First-principles data

| formula | symmetry | functional | remark | E_form [eV/atom] |
|---|---|---|---|---|
| trigonal Hf3S4Te2 | P-3m1 | HSE06+D3(BJ) | doubtful: it includes the strain energy of another functional's geometry | -1.5 |
| tetragonal ScPt5As | P4/mmm | PET-OMat-S (machine-learned potential) | - | -0.7 |